GGA-PBEsol run on Zn5CuHf6(001) surface (Immm, no. 71), 20.7-Å-thick slab finished: N(E) within ~0.2 eV of EF = 0.765 states/eV per atom
r²SCAN run on Ba4SiGe3N8 (P-4, no. 81) finished: mean atomic volume = 15 Å3/atom
GGA-PBEsol run on Ti4In3 (P63/m), (0001) surface, 11.8 Å film finished: N(E) within ~0.2 eV of EF = 1.329 states/eV per atom
PET-OMat-S (machine-learned potential) run on Fe5Mn2Ni5 (C2/m) finished: Voigt–Reuss–Hill shear modulus = 85.62 GPa, VRH Young's modulus = 200.7 GPa, highest Gamma-point phonon wavenumber of the calculated cell = 272.6 cm-1, νH = 0.172, speed of sound (longitudinal, polycrystalline) = 5.072 km s⁻¹, transverse sound velocity vt of the polycrystalline aggregate = 3.191 km s⁻¹
BEEF-vdW run on TaCo3 (I4/mmm), (100) surface, 3.6 Å film finished: magnetic moment per atom = 0.8 Bohr magnetons per atom
GGA-PBEsol run on Ta2NbTi2C5 (R-3m, no. 166), Mg-for-Ti substitution (MgTi), sublattice concentration 1/8 finished: ΔE_sub = 3.6 eV
GGA-PBEsol run on Mo2Ge3 (C2/m) finished: calculated E_gap = 0.0 eV
rVV10 run on InSbS3 (C2/m, no. 12) (remark: doubtful) finished: hole eff. mass (directional harmonic avg.) = 0.834 m0
PBEsol+D3(BJ) run on ordered InP0.8As0.2 (I-4, no. 82), neutral In-site vacancy (VIn) (next to 1 As and 3 P), periodic cell with 30 atoms (remark: doubtful: the moment doesn't fit the electron count, so bands are partly filled on this k-mesh) finished: net spin magnetic moment per cell = 1.742 μB, maximum atom-resolved spin moment = 0.196 μB
r²SCAN run on PtPdSb2 (P-3m1, no. 164) finished: mean atomic volume = 21 Å3/atom
r²SCAN run on ZnPd3Sc4 (P4/mmm, no. 123) finished: unit-cell edge length a = 3.340 Å, cell length c = 12.95 Å
LDA run on Sn2RbKO3 (R-3m, no. 166) finished: calculated E_gap = 1.0 eV
HSE run on Si6C (I-4m2) finished: N(E) within ~0.4 eV of EF = 0.020 states/eV per atom
r²SCAN run on AuIn2 (Fm-3m), Hg substituting for Au, 1 in 8 finished: unit-cell edge length a = 6.605 Å, ⟨d⟩ from the doped site to its 8 NNs = 2.940 Å, relative change in volume per atom = 1.785 %
TM run on Sr2MgIn3Al4 (P-4m2), Cd substituting for Al (site 1 of 3), 1 in 16 finished: N(E) within ~0.4 eV of EF = 0.290 states/eV per atom
optB88-vdW run on Hf2Pd2Cu2InGa (P-4m2), neutral Hf vacancy (14-fold site), 32-atom cell, from the pure elements (remark: doubtful: it includes the strain energy of another functional's geometry) finished: energy of formation = 1.4 eV